Calculated properties

Crystal, Space group, Case, Method, Remark, Result
MnFeGa, Pnma, (210) surface, the study of adsorption in BEEF-vdW (on RPBE's structures), -, spread of the adsorption energy of COOH over BEEF-vdW's ensemble 0.21 eV; spread of the adsorption energy of COOH less that of HCOO over BEEF-vdW's ensemble 0.24 eV; spread of the adsorption energy of HCOO over BEEF-vdW's ensemble 0.26 eV
Y2IrGe2, C2/m, (20-1) surface, DFT-r2SCAN, -, surface energy 1.0 J/m2
ZrSbH(001) slab, P4/nmm, -, DFT-r2SCAN, -, work function 4.5 eV
AgCuCdSnSe₄, I-4, -, DFT-r2SCAN, -, formation energy -0.4 eV/atom
RbScO₂(10-10) slab, P6₃/mmc, -, DFT-r2SCAN, -, surface energy 0.7 J/m2
epsilon-Ag₃Sn, Pmmn, isolated Ru solute atom, DFT-r2SCAN, -, heat of solution of Ru 0.86 eV; heat of solution of Ru at saturation 1.42 eV; change of volume by one atom of Ru -5.2 Å³; binding energy of Ru with a vacancy 0.21 eV
GdV₆Ge₆, P6/mmm, -, DFT-r2SCAN, the magnetic order is undecided, magnetic moment 0.5 μB/atom
TiFe₂Al₅, I4/mmm, -, DFT-r2SCAN, -, root-mean-square Fermi velocity 3.46 10⁵ m/s; plasma frequency along a 3.64 eV; plasma frequency along b 3.64 eV; plasma frequency along c 2.28 eV